{"compound": "LaZnAl", "space_group": "Imm2, No. 44", "system": "neutral La-site vacancy (V_La) (site 2 of 2), 24-atom supercell", "method": "LDA", "remark": "doubtful: the average over energy may be far from the value at the Fermi level itself, and can even change the other way", "electronic density of states near the Fermi level (within about 0.4 eV) [states/eV per atom]": 0.592}
{"compound": "dibismuth tetroxide(001) surface", "space_group": "C2/c, No. 15", "system": "9.3 Å thick film", "expt.": "bulk BiO2 (monoclinic, C2/c): optical gap = 2.0 eV (powder, UV-Vis diffuse reflectance)", "method": "r2SCAN+D3(BJ)", "computed band gap Eg [eV]": 0.0}
{"compound": "Cd4HgS3Te2", "space_group": "Cm", "system": "(010) surface, 4.3 Å film", "method": "BLYP", "computed band gap Eg [eV]": 2.1}
{"compound": "Mo3CrC4", "space_group": "Imm2, No. 44", "method": "BLYP", "electronic density of states near the Fermi level (within about 0.2 eV) [states/eV per atom]": 0.265}
{"compound": "Pd20Te7", "space_group": "R-3, No. 148", "method": "BEEF-vdW", "remark": "doubtful: it includes the strain energy of another functional's geometry", "heat of formation [eV atom⁻¹]": -0.3}
{"compound": "LaY2Pd9", "space_group": "P4/mmm", "system": "neutral Pd vacancy (site 1 of 4), 24-atom cell", "method": "r2SCAN+D3(BJ)", "electronic density of states near the Fermi level (within about 0.4 eV) [states/eV per atom]": 0.340}
{"compound": "Sn4GeSe10", "space_group": "P-3m1, No. 164", "method": "PBEsol+D3(BJ)", "computed energy gap between occupied and unoccupied states [eV]": 0.128}
{"compound": "LiVF4", "space_group": "Cmmm, No. 65", "system": "neutral interstitial F (F_i), 24-atom supercell", "method": "GGA-PBEsol", "electronic density of states near the Fermi level (within about 0.4 eV) [states/eV per atom]": 0.374, "spin polarisation near the Fermi level [%]": 100, "total magnetic moment per cell [Bohr magnetons]": 7, "largest on-site spin moment [Bohr magnetons]": 1.322}
{"compound": "CsBiSTe(11-20) surface", "space_group": "R3m, No. 160", "system": "13.0 Å thick film", "method": "HLE17", "ionisation energy [eV]": 5.0}
{"compound": "Ca2SnTe3", "space_group": "P-3m1", "method": "PET-OMAD-S (machine-learned potential)", "heat of formation [eV atom⁻¹]": -1.2}
{"compound": "UAg2Tl2Se4(010) surface", "space_group": "C2/m, No. 12", "system": "6.3 Å thick film", "method": "LDA", "remark": "doubtful", "WF [eV]": 4.7}
{"compound": "Cu4Ag2PdIn3Sn2", "space_group": "Pm", "method": "r²SCAN", "mean nearest-neighbour (NN) distance of silver for a coordination number of 10 [angstrom]": 2.876, "mean nearest-neighbour (NN) distance of palladium for a coordination number of 10 [angstrom]": 2.838}
{"compound": "hexagonal GaTe", "space_group": "P63/mmc", "system": "Zr substituting for Ga, 1 in 16", "method": "rVV10", "electronic density of states near the Fermi level (within about 0.4 eV) [states/eV per atom]": 0.173}
{"compound": "SrMgAu2Ge2(11-20) surface", "space_group": "P-3m1, No. 164", "system": "6.6 Å thick film", "method": "TM", "WF [eV]": 3.5}
{"compound": "La2Pd2Pt4Ga", "space_group": "C2, No. 5", "method": "GGA-PBEsol", "heat of formation [eV atom⁻¹]": -0.9}
{"compound": "FePt4Pd", "space_group": "P4/mmm, No. 123", "method": "HSE", "remark": "doubtful: it includes the strain energy of another functional's geometry", "heat of formation [eV atom⁻¹]": -0.3}
{"compound": "NbNi3(0001) surface", "space_group": "R-3m, No. 166", "system": "6.4 Å thick film", "method": "r²SCAN", "electronic density of states near the Fermi level (within about 0.2 eV) [states/eV per atom]": 0.640}
{"compound": "Ni6In2C(111) surface", "space_group": "Fm-3m, No. 225", "system": "8.6 Å thick film", "method": "HSE", "computed band gap Eg [eV]": 0.0}
{"compound": "Cs3H2F(110) surface", "space_group": "I4/mmm, No. 139", "system": "6.1 Å thick film", "method": "HSE", "ionisation energy [eV]": 3.6}
{"compound": "MgTi4Rh5(110) surface", "space_group": "P4/mmm, No. 123", "system": "6.6 Å thick film", "method": "GGA-PBEsol", "WF [eV]": 4.4}
{"compound": "Be2Si2AsP3", "space_group": "C2", "method": "MACE-MPA-0+D3(BJ) (machine-learned potential)", "bulk modulus B0 [GPa]": 104}
{"compound": "Pd2TeSe2S(100) surface", "space_group": "P2_1, No. 4", "system": "18.3 Å thick film", "method": "rev-vdW-DF2", "computed band gap Eg [eV]": 0.0}
{"compound": "K2Li2TiS4", "space_group": "P1, No. 1", "method": "M11", "computed band gap Eg [eV]": 6.4}
{"compound": "GeO2", "space_group": "Cc", "system": "(010) surface, 13.4 Å film", "method": "mTASK", "remark": "doubtful: the cells may differ in a second way, such as a distortion that only some of them made, so their differences needn't come from the stated change", "ionisation energy [eV]": 7.7}
{"compound": "CuMnTe2", "space_group": "P-4m2, No. 115", "method": "PBEsol+DMFT", "largest screened d-shell local moment in the paramagnetic phase [Bohr magnetons]": 4.105, "largest instantaneous d-electron local moment [Bohr magnetons]": 4.188}
{"compound": "NiBiTe(11-20) surface", "space_group": "P3m1, No. 156", "system": "8.0 Å thick film", "method": "GGA-PBEsol", "remark": "doubtful", "electronic density of states near the Fermi level (within about 0.2 eV) [states/eV per atom]": 0.448}
{"compound": "LaY2ScO6", "space_group": "Cm, No. 8", "method": "vdW-DF-C09", "computed band gap Eg [eV]": 3.5}
{"compound": "SnHfSe3", "space_group": "P2_1/m, No. 11", "system": "2D sheet, 1 monolayer", "method": "N12-SX", "computed minimum direct band gap [eV]": 0.976}
{"compound": "ZrIrAs", "space_group": "P31m, No. 157", "system": "Ge dopant on an As site (Ge_As) (next to 3 Ir and 6 Zr), 1 out of 9", "method": "GGA-PBEsol", "remark": "doubtful: the average over energy may be far from the value at the Fermi level itself, and can even change the other way", "electronic density of states near the Fermi level (within about 0.4 eV) [states/eV per atom]": 0.605}
{"compound": "Mn2Co3Al", "space_group": "Cmmm", "method": "GGA-PBEsol", "electronic density of states near the Fermi level (within about 0.2 eV) [states/eV per atom]": 0.432, "spin polarisation near the Fermi level [%]": 90.08, "Voigt–Reuss–Hill shear modulus [GPa]": 118.6, "Young's modulus E in the Hill approximation [GPa]": 301.7, "largest on-site spin moment [Bohr magnetons]": 2.625, "Voigt-Reuss-Hill Poisson ratio ν_VRH": 0.272}
{"compound": "MgCu2SnSe4", "space_group": "Pmn2_1, No. 31", "system": "Zn dopant on a Cu site (Zn_Cu), 1 out of 8", "method": "HSE", "computed energy gap between occupied and unoccupied states [eV]": 0.000}
{"compound": "W3MoSe4Te4", "space_group": "P-6m2, No. 187", "system": "Nb dopant on a Mo site (Nb_Mo), 1 out of 4", "method": "r²SCAN", "remark": "doubtful: it includes the strain energy of another functional's geometry", "substitution energy [eV]": -1.0}